| compound | symmetry | system | functional | remark | result |
|---|---|---|---|---|---|
| MoN | Pnma | interstitial S, another low site, S takes a site of N and pushes that atom out, S next to 6 Mo and 7 N, host N displaced off the lattice sites, 0.08 Å from the nearest ideal N site | r2SCAN+rVV10 on rescaled r2SCAN geometries | not checked against measurements; the small cell strains the interstitial, raising its energy | relative energy (above r2SCAN's most stable site, which has S next to 6 Mo and 7 N, host N displaced off the lattice sites; without zero-point energy) 0.11 eV |
| CH3CH2OH* → CH3CHOH* + H* on Mo(110) already carrying 8.9 × 10¹⁴ Cl adatoms/cm² | - | 1.12 nm² cell | r2SCAN+rVV10//rev-vdW-DF2 | the same calculation in rev-vdW-DF2 missed its lab check on clean surfaces' barriers; the layer rearranges into a higher form than its reference, and a lower one may exist; only an estimate, as no saddle converged; it binds differently on the clean surface | energy of the transition state less that on the clean surface, both relative to the gas 1.57 eV |
| wurtzite GaN | P63mc | Cd on Ga's site next to Mn on Ga's site, charge +1, spin 1, about Cs symmetry, nucleus: Ga with 4 N at 1.88 to 2.05 Å, 3.26 Å from the atom with the most spin, mean of 2 alike | PBEsol on HSE06 geometries | - | quadrupole coupling eQVzz/h of ⁶⁹Ga 27.2 MHz; net spin on the atom (in its Voronoi cell) 0.008 electrons |
| wurtzite ZnO | P63mc | Te on O's site, net spin 1 μB at charge +1 and 0 μB at charge 0 | HISS + one-dimensional multiphonon theory with HSE06 coupling | other routes probably dominate; such values missed their lab check badly, and real capture can be far faster | direct multiphonon capture cross-section at 300 K (electron capture at charge +1) 7.6e-24 cm² |
| amorphous In-Zn oxide (In:Zn = 1:3) | - | O atom (bonded to 4 Zn; 3.47 Å from the defect) at an O vacancy (charge +2; the missing O was bonded to 4 Zn; nearest metals Zn at 1.8 Å, Zn at 1.9 Å, Zn at 2.0 Å, Zn at 2.1 Å and Zn at 3.0 Å) | r2SCAN | not checked against measurements; a learned potential made the glass; without the cell's charged background, about 0.2 eV higher per unit of positive charge; with the core hole its sign may differ | initial-state O 1s binding-energy shift (relative to its element's mean in the defect-free film) 0.34 eV; initial-state O 1s binding-energy shift (relative to the same atom without the defect) 0.12 eV |
| Ga vacancy near the pseudomorphic Al0.25Ga0.75N/GaN(0001) interface | - | 1.6 Å into the Al0.25Ga0.75N from interface 1, the Ga face, (0001), of GaN against Al0.25Ga0.75N, at a site bonded to 4 N, Fermi level at the VBM of GaN, against α-Ga | HISS | one site in one model; a hybrid's energy for a metal is a doubtful reference; not checked against measurements | formation energy (charge 0) 8.10 eV; formation energy (charge -1) 9.76 eV; formation energy (charge -2) 11.94 eV; formation energy (charge -3) 14.65 eV |
| clean Ir(111) | - | band of the antisymmetric deformation of CH3 bonded to Ir (mixed with the antisymmetric deformation of CH3 bonded to Pt; 2 modes per cell) at the reacting site after the step Pt(MeCp)Me3 → Pt(MeCp)Me2* + Me*, 1.0 nm² cell | PBEsol | not checked against measurements; other bonds also changed, which the equation doesn't show; the product may have lower forms | infrared intensity (per cell, field normal to the surface) 1.6 km/mol |
| amorphous mixed oxide of indium, gallium and zinc in the atomic proportions 3:1:2 | - | H atom (neighbours Zn at 1.64 Å (which has 3 O), Zn at 1.90 Å (4 O); nearest O at 2.78 and 2.83 Å; H at 1.88 Å) at two interstitial H from a split H2 (charge 0; as one H on metal and a hydroxyl; the metals nearest to either H are Zn at 1.6 Å, Zn at 1.9 Å, Ga at 2.3 Å, Zn at 2.5 Å and In at 2.7 Å) | LAK on r2SCAN geometries | such values missed their lab check, which had only other elements; a learned potential made the glass; includes a lasting rearrangement of the glass | quadrupole coupling C_Q of ²H 0.052 MHz; field-gradient asymmetry η 0.47 |
| Ni2Al3 | P-3m1, No. 164 | Pd diffusion by exchange with a vacancy, on Al's site, paired with a vacancy of Al | RPBE on r2SCAN geometries | not checked against measurements; activation energies built on it missed their lab check | migration barrier (within the (001) plane) 1.12 eV; upper bound on the migration barrier (in all three dimensions) 1.67 eV; top of the highest hop in which the guest moves (above the lowest guest-vacancy pair) 1.12 eV |
| a single Mn adatom at an A step (with a square microfacet) of Au(111) | - | - | transition-state theory on RPBE with r2SCAN+rVV10's prefactor | the same calculation in r2SCAN+rVV10 missed its lab check on barriers; only a scale, as the barrier is under 3 kT | rate per path of hopping on the terrace (250 °C) 1.7e+11 s⁻¹; rate per path of hopping on the terrace (400 °C) 2.8e+11 s⁻¹ |
| Al2O3 | R-3c, No. 167 | cleavage fracture along a (01-12) sheet of H_i defects, corundum-type structure, 2.05 H per nm² or 1 per 2 primitive cells of the plane, neutral cell, cut between atomic planes 1.35 Å apart, with O outermost on both sides | r2SCAN | - | largest atomic magnetic moment (at a rigid opening of 0.25 Å) 0.36 μB; largest atomic magnetic moment (at a rigid opening of 0.4 Å) 0.35 μB; largest atomic magnetic moment (at a rigid opening of 0.45 Å) 0.35 μB; largest atomic magnetic moment (at a rigid opening of 0.65 Å) 0.34 μB; largest atomic magnetic moment (at a rigid opening of 0.9 Å) 0.32 μB; largest atomic magnetic moment (at a rigid opening of 1.4 Å) 0.30 μB |
| zircon-type HfSiO4 | - | Hf-site Ni, with the pure elements as reservoirs | HSE06 | a hybrid suits this metal reservoir poorly; not checked against measurements | formation energy with Fermi level in mid gap 7.93 eV; most stable charge with Fermi level in mid gap -2 e; formation energy with Fermi level at valence band top (charge +2) 11.53 eV; formation energy with Fermi level at valence band top (charge +1) 11.54 eV; formation energy with Fermi level at valence band top (charge -1) 13.55 eV; formation energy with Fermi level at valence band top (charge -2) 15.18 eV |